Computed values

DFT-r2SCAN run on an O vacancy with added H near the interface of amorphous SiO2 on amorphous InGaZnO4 (model 2), 6.6 Å into the amorphous InGaZnO4 from interface 1 (remark: one site in one model; one charge is only metastable; the passivant doesn't stay bonded at the defect; includes a wider rearrangement of the stack; its depth differs with its charge; the same calculation in HSE06 missed its lab check) finished: +3/+2 CTL referenced to the VBM of amorphous InGaZnO4 = 2.99 eV
ωB97M-V without VV10//ωB97X-D3(BJ) run on gaseous SiF2(OiPr), name: difluoro(isopropoxo)silicon (remark: not checked against measurements) finished: isotropic static electronic polarizability = 10.3 Å3
RPBE run on near-interface Si dangling bond (back bonds: 2 N, 1 O) in Si4O5N2 on Si(001), 4.1 Å into the amorphous Si4O5N2 from interface 1, total charge 0, reaction: Si-Cl + H2O → Si-OH + HCl (remark: one path at one site in one model; an end point may not be fully relaxed; not checked against measurements) finished: E_a,rev = 0.84 eV
HSE06 ΔSCF on r2SCAN+rVV10 geometries run on Si(100)-(2×1), with one H on each dimer atom, Al atom (bonded to H and 3 Cl) of intact adsorbed AlCl3, coverage 0.85 per nm² (remark: not checked against measurements) finished: Al 2p3/2 BE shift from Al with 3 bonded Cl neighbors in AlCl3 vapor = -2.79 eV
DFT-HSE06 run on N_O defect in a-In-Ga-O (In/Ga = 1/2), O site originally coordinated by three Ga atoms at 1.86, 1.87 and 2.06 Å (remark: a learned potential made the glass; not checked against measurements, and a related check on crystals missed; one site in one model) finished: ΔE_rxn of O vacancy filling (½N2 reference, charge 0 → -1, E_F = E_C, negative when favored) = -0.15 eV, ΔE_rxn of O vacancy filling (½N2 reference, charge +2 → -1, E_F = E_C, negative when favored) = 0.17 eV
LAK ΔSCF on r2SCAN geometries run on amorphous indium gallium zinc oxide with an atomic ratio of In:Ga:Zn = 1:3:6, O atom (neighbours Ga at 1.80 Å (which has 4 O), Ga at 1.85 Å (4 O), Zn at 2.06 Å (4 O); 3.22 Å from the defect) at an O vacancy (charge +2; the missing O was bonded to 2 Ga and 1 Zn; nearest metals Ga at 1.8 Å, Zn at 2.0 Å, Ga at 2.7 Å, Zn at 3.0 Å and Zn at 3.5 Å) (remark: not checked against measurements; a learned potential made the glass; includes a lasting rearrangement of the glass; without the cell's charged background, about 0.2 eV higher per unit of positive charge) finished: O 1s binding energy relative to the average for oxygen in the defect-free film = 0.08 eV
DD-PBE0 on HSE06 geometries run on α-Al2O3 [R-3c, #167], N_O–C_O center, charge 0, spin 1/2, about C1 symmetry, nucleus: O with 4 Al at 1.83 to 1.97 Å, 2.55 Å from the atom with the most spin finished: ¹⁷O isotropic hyperfine coupling constant = -12.5 MHz, anisotropic part b of the ¹⁷O hyperfine interaction (A∥ = a_iso + 2b) = -6.38 MHz, quadrupolar coupling constant χ of oxygen-17 = 2.95 MHz, Voronoi spin population of the atom = 0.036 electrons
r2SCAN on HSE06 geometries run on bixbyite In2O3, Cu_In defect, charge 0, spin 1, on the In site with 6 O at a mean 2.18 Å, about S6 symmetry, nucleus: Cu with 6 O at 2.05 to 2.06 Å, part of the defect and with the most spin finished: Voronoi spin population of the atom = 0.964 electrons
r2SCAN+rVV10 run on BaSnO3 with the perovskite structure, (111) film, -2% epitaxial strain, R-3m structure (remark: not checked against measurements) finished: effective co-ordination number of tin = 6, maximum displacement of tin atoms from their ideal sites = 0.00 Å, maximum displacement of oxygen atoms from their ideal sites = 0.00 Å
ωB97M-V//ωB97X-D3(BJ) run on the gas-phase ion-pair formation e⁻ + Ru(tBu-dad) → Ru⁺ + tBu-dad⁻ + e⁻, tBu-dad: 1,4-di-tert-butyl-1,4-diazabutadiene (remark: not checked against measurements; far from the other functionals; a ground state's spin is unsure; an atom's spin-orbit lowering may be too small) finished: thermochemical threshold at 0 K = 9.01 eV
r2SCAN+rVV10 run on substrate-free HfO2 film 6 cation layers thick, cut parallel to the (100) plane of the antipolar Pbca crystal, indexed with a = 10.0 Å, b = 5.2 Å, c = 5.0 Å, no adsorbates (remark: not checked against measurements) finished: longitudinal surface stress along the 5.04 Å edge of the surface cell (negative if compressive) = -2.30 N/m, surface stress f_⊥ (perpendicular to the 5.04 Å cell edge, positive for tension) = 0.79 N/m, abs. shear surface stress (along the 5.04 Å cell axis) = 0.00 N/m
ωB97X-V run on gas-phase ligand-exchange TS for MoF6 + AlCl3 → MoClF5 + AlCl2F, S = 0 pathway, step 1 of 2 finished: imag. freq. (abs. value) = 80 cm^-1, q_Hirshfeld (first reactant fragment) = 0.26 e
DFT-r2SCAN run on amorphous In-Ga-Zn oxide (In:Ga:Zn = 4:1:1), O atom (bonded to 2 Ga and 1 Zn; 2.48 Å from the defect) at an O vacancy holding one H (charge -1; as H on metal; the missing O was bonded to 1 In and 2 Ga; nearest metals Zn at 1.7 Å, In at 1.8 Å, In at 2.3 Å, In at 2.4 Å and Ga at 3.5 Å) (remark: such values missed their lab check; a learned potential made the glass; metals trap two of the electrons, and in HSE06 such forms are almost never as stable as charge +1) finished: ¹⁷O quadrupolar coupling constant C_Q = 5.49 MHz, EFG tensor asymmetry = 0.36
ωB97M-V/SMD//B3LYP-D4 run on HF-mediated Si–O bond scission in the SiO2 model cluster SiF3-OSi(OSiH3)3 in water, 3 additional explicit water molecules, 1 M etchant, associative mechanism (remark: this method missed its lab check) finished: electronic energy of the entrance-channel complex relative to the separated-reactant asymptote = -32.0 kJ mol⁻¹, electronic energy ΔE of transition state 1 (hydrogen transfer and Si–F bond formation) referenced to the free reactants = -30.8 kJ mol⁻¹, ΔE_elec of the first intermediate (adduct) vs. separated reactants = -81.2 kJ mol⁻¹, electronic energy of TS2 (Si–O bond formation) relative to separated reactants = -62.1 kJ mol⁻¹, relative electronic energy of the second intermediate (adduct, separated reactants set to zero) = -77.7 kJ mol⁻¹, electronic energy of TS3 (H transfer) relative to the separated reactants = -76.0 kJ mol⁻¹
DFT-r2SCAN run on interstitial H in a non-crystalline In-Ga-Zn mixed oxide (In:Ga:Zn = 2:1:1 by moles of metal), charge state +1, H forms a hydroxyl on an O with one Zn (2.01 Å) and two In neighbours (2.22, 2.37 Å), nearest other O 2.44 Å from H (remark: a learned potential made the glass; this method's wavenumbers just missed their lab check) finished: O-H stretching mode frequency (harmonic) = 3711 cm^-1, bond length d(O-H) = 0.967 Å, Bader charge on H = 0.56 e
PBE0-D3(BJ)/SMD//B3LYP-D4 run on aqueous reaction in which water, with the aid of HF, breaks the Si-F bond on post-halogen-etch silicon (modeled as the cluster Si(SiH3)3-F), 3 additional explicit water molecules, 1 M etchant, associative mechanism (remark: this method missed its lab check) finished: maximum Gibbs energy rise from the reactants or any minimum to a later transition state at 25 °C = 72.1 kJ mol⁻¹, log10 of the Eyring rate constant per bond (s⁻¹) at 25 °C and 1 M etchant = 0.2
optB88-vdW//r2SCAN+rVV10 run on model native oxide of W: a-WO3, 4.1 OH nm⁻², reaction O-[C3H9Si]* + MoO2Cl2 → O-MoOCl2(O[C3H9Si])* at a full inhibitor layer of (dimethylamino)trimethylsilane (bound by SiMe3(NMe2) + H* → SiC3H9* + C2H7N; 2.7 per nm²), supercell area of 1.46 nm² (remark: not checked against measurements; one patch of a glass that a learned potential made) finished: saddle-point energy relative to the isolated reactants = 1.29 eV, activation energy E_a referenced to the adsorbed state = 1.82 eV, energy of the adsorbed products relative to the separated reactants = -0.18 eV
r2SCAN+rVV10//rev-vdW-DF2 run on the reaction 4/3 RhAl(s) + Rh(CH2CHCH2)(CO)2(g) → 2/3 Al2O3(s) + 7/3 Rh(s) + 15/4 C(s) + 5/4 CH4(g) (remark: this method missed its lab check, putting depositions too far uphill) finished: electronic reaction energy ΔE_r = -7.45 eV, thermodynamic driving force as ΔG of reaction at 200 °C, each gas at 1 bar = -6.85 eV, thermodynamic driving force as ΔG of reaction at 300 °C, each gas at 1 bar = -6.73 eV, thermodynamic driving force as ΔG of reaction at 400 °C, each gas at 1 bar = -6.60 eV
PBE0-D3(BJ)//ωB97X-D3(BJ) run on the gas-phase ion-pair formation e⁻ + InMe2(OH) → InMe2⁺ + OH⁻ + e⁻ (remark: not checked against measurements) finished: thermochemical threshold at 0 K = 8.06 eV
rev-vdW-DF2 run on cleavage of hydrogen from surface-bound HCHO, with HCO and H both staying adsorbed, on Al3Ta(110) terminated by aluminum (remark: not checked against measurements) finished: reaction energy relative to isolated adsorbed species, without coadsorbate interactions = 0.86 eV
B3LYP-D4/C-PCM run on third transition state in the aqueous cleavage of the Si-N bond of Si(OSiH3)2(NH2)-NHSiH3 (a cluster model of silicon oxynitride) by HF with H3O⁺, 3 further explicit waters, etchant at 1 mol/L, its parts already together, associative path; at this point: Si-O forms finished: d(Si–N) for the bond to the leaving group = 1.923 Å, unsigned wavenumber of the imaginary mode = 79 cm^-1, Si···O distance for the bond being formed = 2.844 Å, angle between the forming bond and the leaving-group bond = 93 °
DFT-r2SCAN run on Al self-diffusion along the Σ3 (111)[1-10] symmetric tilt grain boundary in fcc Al (remark: this method missed its lab check) finished: aluminum vacancy formation energy = 0.70 eV, self-interstitial formation energy in Al = 3.37 eV
ωB97M-V/SMD//B3LYP-D4 run on HF-mediated Si–Ge bond scission in the SiGe model cluster SiHF2-GeH3 in water, 3 additional explicit water molecules, 1 M etchant, associative mechanism (remark: this method missed its lab check) finished: electronic energy ΔE of the product complex referenced to the free reactants = -137.3 kJ mol⁻¹
optB88-vdW//rev-vdW-DF2 run on reaction SiH4* → SiH3* + H* on Si-terminated CoSi2(111) precovered with 3.6 CO per nm², A = 1.12 nm² (remark: not checked against measurements) finished: reaction energy relative to isolated adsorbed species, without coadsorbate interactions = -0.35 eV
a mean-field microkinetic model on optB88-vdW//rev-vdW-DF2 (worse than guessing on published processes) run on thermal ALD of Rh on Rh(211) from [RhCl(CO)2]2, then CH3OH, doses: 10 Pa for 2 s then 100 Pa for 10 s, with 5 s purges (remark: this model missed its lab check; every site acts as a step edge in the model; the model has no sink for the precursor's carbon, so any that stays limits growth; unlimited, CVD-like growth from an endless supply of gas; growth may be false, as it's under a layer whose volatility is assumed) finished: net areal density of Rh atoms added per cycle at 200 °C = 0.69 atoms/nm², net areal density of Rh atoms added per cycle at 300 °C = 160 atoms/nm²
ωB97M(2)//PBE0-D3(BJ) run on gas-phase reaction Rh(EtCp)(chd) → Rh(EtCp) + chd, chd: 1,3-cyclohexadiene (remark: not checked against measurements) finished: ΔH_298K of reaction = 376.8 kJ mol⁻¹
ωB97X-D3(BJ) run on transition state of the gas-phase reaction Ru(cyclo[CHCHCHCHN])(EtCp) + Si(NH2)4 → Ru(EtCp)(NH2) + Si(NH2)3(cyclo[NCHCHCHCH]), singlet path, step 2 of 2; second reactant: a molecular model of an amino group; surface modeled: silicon nitride finished: r(Si–N) for the bond made in the reaction = 2.53 Å, Mayer bond order of the Si–N bond formed in the reaction = 0.20
PBEsol ΔSCF on r2SCAN+rVV10 geometries run on pristine Ru(0001), O atom (bonded to O, and to 2 Ru of the surface) of intact adsorbed O2, surface coverage 0.99 nm⁻² (remark: at best metastable, as a reacted form is lower) finished: BE(O 1s) relative to the Fermi edge with single-line experimental calibration = 531.33 eV
r2SCAN + Landauer transport run on CsCl-type RuAl(110) / 7.9 C atoms nm⁻² / CsCl-type RuAl(110), sequence from the lowest layer up, close-packed atomic rows parallel to each other (remark: this method missed its lab check on sharp joins of pure metals; an idealized interface; it has moments that may be an artifact; a lower structure may exist) finished: resistance–area product (RA) = 1.71 fΩ m², mean electron reflection probability = 69.9 %, areal Landauer conductance = 0.4082 ×10¹⁵ S/m²
r2SCAN + T-matrix and Boltzmann transport run on 4H-SiC, Cr_Si defect, polytype 4H, site Si(h), charge state 0, 2 unpaired e⁻, avg. over directions (remark: this method missed its lab check; leaves out scattering by the defect's spin or reorientation) finished: κ_L at room temperature with 1 × 10¹⁷ defects/cm³ = 428 W/(m K), k_L (300 K, defect conc. 1e18 cm⁻³) = 422 W/(m K), lattice thermal conductivity κ_l (300 K, 1e19 defects/cm³) = 377 W/(m K), κ_ph (T = 300 K, N_def = 1 × 10²⁰ cm⁻³) = 248 W/(m K), k_L (300 K, defect conc. 1e21 cm⁻³) = 119 W/(m K)
PBE0-D3(BJ)/SMD//B3LYP-D4 run on aqueous-phase reaction in which the HO2⁻ anion oxidizes the Si-H bond of a SiH2(SiH3)-H cluster used to model silicon, extra explicit H2O: 3, etchant: 1 mol/L, reaction type: multistep oxidation (remark: this method missed its lab check; the change with temperature is unreliable) finished: log10 of the Eyring rate constant per bond (s⁻¹) at 80 °C and 1 M etchant = 1.4
PBEsol (partly with r2SCAN force constants) + T-matrix and Boltzmann transport run on cubic InAs [F-43m, #216], P_As defect, uncharged (remark: the same calculation in r2SCAN missed its lab check; the host's gap nearly or wholly closes in this functional) finished: κ_L at room temperature with 1 × 10¹⁷ defects/cm³ = 20.8 W/(m K), k_L (300 K, defect conc. 1e18 cm⁻³) = 20.8 W/(m K), lattice thermal conductivity κ_l (300 K, 1e19 defects/cm³) = 20.5 W/(m K), κ_ph (T = 300 K, N_def = 1 × 10²⁰ cm⁻³) = 18.8 W/(m K), k_L (300 K, defect conc. 1e21 cm⁻³) = 12.8 W/(m K)